Simulation summary

r2SCAN predicts that K2LiVO4 (C2/m) (remark: with a line 98% as strong at 845 cm⁻¹) has a strongest Raman line between 700 and 1400 cm⁻¹ of 882 cm⁻¹.